Computed values

According to HSE06 on r²SCAN geometries, a Zn atom (bonded to 4 O at 1.92 to 2.12 Å) in low-density a-InGaZnO4 (ρ = 5.24 g/cm³) (pristine structure from quench run 8) (remark: such values missed their lab check; a learned potential made the glass) has a ⁶⁷Zn C_Q of 37.0 MHz.
According to r2SCAN meta-GGA, a Zn atom (bonded to 4 O; 3.05 Å from the defect) at interstitial H (charge +1; as a hydroxyl; nearest metals Zn at 2.2 Å, Zn at 2.5 Å, Zn at 2.5 Å, In at 2.7 Å and Zn at 3.1 Å) in amorphous In-Ga-Zn-O (In:Ga:Zn = 1:1:2) (remark: such values missed their lab check; a learned potential made the glass; the sign means little, as η is near 1) has a ⁶⁷Zn C_Q of 15.3 MHz and a quadrupolar asymmetry of 0.96.
At the HSE06 on r²SCAN geometries level, a Zn atom (neighbours O at 1.91, 1.93, 1.95 and 1.97 Å; nearest metal Zn at 2.78 Å; 2.51 Å from the defect) at interstitial H (charge +1; as a hydroxyl; nearest metals Zn at 2.4 Å, Zn at 2.5 Å, Zn at 2.5 Å, Zn at 2.5 Å and In at 2.6 Å) in indium zinc oxide (amorphous, 1 In per 3 Zn) (remark: such values missed their lab check; a learned potential made the glass) shows a ⁶⁷Zn C_Q of 13.0 MHz and a quadrupolar asymmetry of 0.55.
At the r2SCAN meta-GGA level, a Zn atom (bonded to 4 O; 3.87 Å from the defect) at an O vacancy holding two H (charge 0; as two H on metals; the missing O was bonded to 1 Ga and 3 Zn; nearest metals Ga at 1.9 Å, Zn at 2.0 Å, Zn at 2.0 Å, Zn at 2.3 Å and Ga at 3.4 Å) in amorphous In-Ga-Zn-O (In:Ga:Zn = 1:3:6) (remark: such values missed their lab check; a learned potential made the glass) shows a ⁶⁷Zn C_Q of 19.4 MHz and a quadrupolar asymmetry of 0.35.